Formula & Space group & System & Functional & Remark & Electronic density of states near the Fermi level (within about 0.2 eV) [states/eV per atom] \\
\hline
CoAl$_7$(010) slab & C2/m, No. 12 & 7.1 Å thin film & GGA-PBEsol & doubtful & 0.627 \\